DFT results

Crystal	Symmetry	Case	Theory	Ionization potential (IP) [eV]
delafossite copper indium oxide	-	(11-20) face, thickness t = 6.7 Å	vdW-DF-cx	4.80
BaCaF4	R-3m, No. 166	(11-20) face, thickness t = 6.2 Å	PW91	6.30